{"formula": "Rh16Pt7Ge", "sg": "Cm, No. 8", "xc": "r2SCAN meta-GGA", "bulk modulus [GPa]": 273}
{"formula": "YZr5N6", "sg": "C2/m", "xc": "DFT (PBEsol)", "bulk modulus [GPa]": 252}
{"formula": "CuUF6", "sg": "R-3, No. 148", "xc": "r²SCAN+rVV10", "bulk modulus [GPa]": 24}
{"formula": "TiMoN2", "sg": "P63/mmc", "xc": "r2SCAN meta-GGA", "bulk modulus [GPa]": 323}